formula	space group	theory	energy of formation [eV per atom]
tetragonal Zn$_2$GeO$_4$	P4$_1$22	r²SCAN	-1.75